{"formula": "orthorhombic CdSrBaAs2", "sg": "Cmc21", "case": "(010) face, 8.7 Å thick film", "xc": "PBEsol+D3(BJ)", "remark": "doubtful: it includes the strain energy of another functional's geometry", "specific surface energy [J m⁻²]": 0.9}
{"formula": "monoclinic InAuPd4", "sg": "C2/m", "case": "(010) face, 3.9 Å thick film", "xc": "PBEsol", "specific surface energy [J m⁻²]": 1.7}
{"formula": "Zr2CoGe", "sg": "P21/m", "case": "(100) surface, 10.1 Å film", "xc": "r2SCAN", "specific surface energy [J m⁻²]": 1.5}
{"formula": "SrNiAl2", "sg": "R-3m", "case": "(11-20) surface, 8.3 Å film", "xc": "PBEsol", "specific surface energy [J m⁻²]": 1.2}
{"formula": "CaScCuSe3", "sg": "P21/m", "case": "(010) surface, 7.7 Å film", "xc": "r2SCAN", "specific surface energy [J m⁻²]": 0.7}
{"formula": "Ti5CrN6", "sg": "C2/m", "case": "(010) surface, 4.4 Å film", "xc": "r2SCAN", "remark": "not the ground state; doubtful", "specific surface energy [J m⁻²]": 3.1}
{"formula": "monoclinic Fr2N2Br", "sg": "C2/m", "case": "(010) face, 7.4 Å thick film", "xc": "r2SCAN", "specific surface energy [J m⁻²]": 0.2}
{"formula": "InGeTe3", "sg": "P21/m", "case": "(010) surface, 4.2 Å film", "xc": "HSE06", "remark": "doubtful: it includes the strain energy of another functional's geometry", "specific surface energy [J m⁻²]": 0.1}
{"formula": "orthorhombic Zn2Cd3S5", "sg": "Imm2", "case": "(100) face, 7.9 Å thick film", "xc": "r2SCAN", "specific surface energy [J m⁻²]": 0.5}
{"formula": "orthorhombic Zn2NiPt6", "sg": "Fmmm", "case": "(010) face, 11.2 Å thick film", "xc": "PBEsol", "specific surface energy [J m⁻²]": 2.1}
{"formula": "tetragonal SnCo2U2", "sg": "P4/mbm", "case": "(100) face, 3.6 Å thick film", "xc": "LDA", "remark": "doubtful: it includes the strain energy of another functional's geometry", "specific surface energy [J m⁻²]": 2.2}
{"formula": "Sc6TaO12", "sg": "R-3", "case": "(11-20) surface, 9.2 Å film", "xc": "r2SCAN", "remark": "doubtful: the cells may differ in a second way, such as a distortion that only some of them made, so their differences needn't come from the stated change", "specific surface energy [J m⁻²]": 1.1}
{"formula": "hexagonal Fe6YSi6", "sg": "P6/mmm", "case": "(10-11) face, 11.1 Å thick film", "xc": "r²SCAN+rVV10", "remark": "doubtful: it includes the strain energy of another functional's geometry", "specific surface energy [J m⁻²]": 2.1}
{"formula": "TiAuAl", "sg": "F-43m", "case": "(110) surface, 6.4 Å film", "xc": "PBEsol", "specific surface energy [J m⁻²]": 2.0}
{"formula": "rhombohedral Al3PtRu4Ti2", "sg": "R3m", "case": "(11-20) face, 8.5 Å thick film", "xc": "HSE12", "remark": "doubtful: it includes the strain energy of another functional's geometry", "specific surface energy [J m⁻²]": 2.8}
{"formula": "monoclinic V2Ca2O7", "sg": "C2/m", "case": "(110) face, 5.6 Å thick film", "xc": "MACE-MPA-0 (machine-learned potential)", "specific surface energy [J m⁻²]": 0.6}
{"formula": "cubic Al12Ti", "sg": "Im-3", "case": "(001) face, 11.4 Å thick film", "xc": "PET-OMat-S (machine-learned potential)", "specific surface energy [J m⁻²]": 1.1}
{"formula": "orthorhombic WRuO5", "sg": "Pmma", "case": "(100) face, 7.7 Å thick film", "xc": "CHGNet 0.3.0 (machine-learned potential)", "specific surface energy [J m⁻²]": 0.4}
{"formula": "orthorhombic Ti5As2S", "sg": "Pbam", "case": "(100) face, 10.2 Å thick film", "xc": "rMS-RPBEl", "remark": "doubtful: it includes the strain energy of another functional's geometry", "specific surface energy [J m⁻²]": 1.9}
{"formula": "tetragonal Ru2YGe2", "sg": "I4/mmm", "case": "(100) face, 8.4 Å thick film", "xc": "r2SCAN", "specific surface energy [J m⁻²]": 2.1}
{"formula": "monoclinic NaO4I", "sg": "C2/c", "case": "(001) face, 5.9 Å thick film", "xc": "r2SCAN", "specific surface energy [J m⁻²]": 0.2}
{"formula": "orthorhombic Ag3BrI2", "sg": "Imm2", "case": "(100) face, 11.3 Å thick film", "xc": "r²SCAN+D4", "specific surface energy [J m⁻²]": 0.2}
{"formula": "cubic IrKCs2H6", "sg": "Fm-3m", "case": "(110) face, 9.3 Å thick film", "xc": "PBEsol", "specific surface energy [J m⁻²]": 0.3}
{"formula": "monoclinic Sc4BBrCl4", "sg": "C2/m", "case": "(010) face, 5.3 Å thick film", "xc": "HSEsol", "remark": "doubtful: it includes the strain energy of another functional's geometry", "specific surface energy [J m⁻²]": 1.0}
{"formula": "rhombohedral AlIn4N2As3", "sg": "R3m", "case": "(11-20) face, 7.8 Å thick film", "xc": "PBEsol", "specific surface energy [J m⁻²]": 0.4}
{"formula": "tetragonal GeTe2", "sg": "I-42d", "case": "(110) face, 12.4 Å thick film", "xc": "HSE06", "remark": "doubtful: it includes the strain energy of another functional's geometry", "specific surface energy [J m⁻²]": 0.4}
{"formula": "hexagonal Zn6Pt3Ba2", "sg": "P-62m", "case": "(10-10) face, 20.3 Å thick film", "xc": "PET-MAD-S 1.6 (machine-learned potential)", "specific surface energy [J m⁻²]": 0.7}
{"formula": "orthorhombic BiPd3", "sg": "Pmma", "case": "(100) face, 21.1 Å thick film", "xc": "HSE06", "remark": "doubtful: it includes the strain energy of another functional's geometry", "specific surface energy [J m⁻²]": 0.9}
{"formula": "orthorhombic Al2Ti", "sg": "Pmmn", "case": "(010) face, 9.4 Å thick film", "xc": "PET-OMat-S (machine-learned potential)", "specific surface energy [J m⁻²]": 1.4}
{"formula": "rhombohedral Zn3Ni2Pd2", "sg": "R-3m", "case": "(001) face, 12.0 Å thick film", "xc": "PBEsol", "specific surface energy [J m⁻²]": 1.9}
{"formula": "orthorhombic AlAu4", "sg": "Cmmm", "case": "(010) face, 4.9 Å thick film", "xc": "HSE06", "remark": "doubtful: it includes the strain energy of another functional's geometry", "specific surface energy [J m⁻²]": 0.9}
{"formula": "Pd4Au5", "sg": "I4/mmm", "case": "(100) surface, 8.5 Å film", "xc": "EAM (force field)", "specific surface energy [J m⁻²]": 1.4}